r2SCAN gives Ni₃Si (I4/mmm) an interband ε2 (3 eV) of 8.8 and an interband ε2 (5 eV) of 8.5.
r2SCAN predicts that U₃SrBa₂N₈ (R3m) has a hole mass (in the ab plane) of 2.0 m_e and a hole mass (along c) of 1.8 m_e.
r2SCAN predicts that perovskite-type Rh₃LaB (remark: metallic, and in good metals electrons carry most of the heat) has a bulk over shear modulus of 2.54, a longitudinal sound speed of 5.22 km/s, a transverse sound speed of 2.65 km/s, a mean sound speed of 2.97 km/s, a Debye temperature of 355 K and a minimum lattice thermal conductivity of 0.94 W/(m K).
r2SCAN predicts that Pd₂SrGe (R3̄m) has a width of hyperbolic range of 0.82 eV and a mean interband ε2 from 800 to 2500 nm of 3.4.
r2SCAN gives Y2PdZn5 (Cmcm) a states at the Fermi level per eV per atom of its element (Y 4d) of 0.85, a states at the Fermi level per eV per atom of its element (Pd 4d) of 0.14 and a states at the Fermi level per eV per atom of its element (Zn 3d) of 0.008.
r2SCAN gives Li₄K₂SbAs (Pmm2) a field gradient Vzz (Sb) of 9.33 ×10²¹ V/m², a field gradient's asymmetry (Sb) of 0.88, a quadrupole coupling size (Sb) of 123 MHz, a highest NQR line (Sb) of 33.1 MHz, a field gradient Vzz (As) of 4.85 ×10²¹ V/m² and a field gradient's asymmetry (As) of 0.02.
r²SCAN+U+rVV10 shifted to the HSE06 gap predicts that Ag3VCl7 (Cm) has a refractive index at long wavelengths of 2.37, an electronic permittivity of 5.64, a refractive index at 589 nm of 1.84, a birefringence at long wavelengths of 0.154, a birefringence at 589 nm of 0.248 and an onset of direct absorption at 1 per μm of 1.47 eV.
r2SCAN predicts that AgRuSc₂ (P4/mmm) has a field gradient Vzz (Sc) of 0.38 ×10²¹ V/m², a field gradient's asymmetry (Sc) of 0.00, a quadrupole coupling size (Sc) of 2.01 MHz, a highest NQR line (Sc) of 0.431 MHz, a field gradient Vzz (Ru) of 7.02 ×10²¹ V/m² and a field gradient's asymmetry (Ru) of 0.00.
HSE06 predicts that LiCa2InCl6 (R3) has a theoretical least direct gap of 4.32 eV and a theoretical band gap with spin-orbit coupling of 4.25 eV.
r2SCAN gives CoMnB (Pnma) a shear modulus of 129 GPa, a Young's modulus of 320 GPa, a Poisson ratio of 0.24, a density of 7.24 g/cm³, a hydrostatic bulk modulus of 201 GPa and a universal anisotropy index of 0.86.
r2SCAN predicts that AuAgSr₄N (Cmcm) has an absorption of a small sphere in water (400 to 700 nm) of 31 μm²/μm³ and an absorption of a small sphere in water (700 to 1350 nm) of 12 μm²/μm³.
r2SCAN predicts that Ca2Ni3IrSi4 (P-4m2) has a volume of 15.2 Å³ per atom.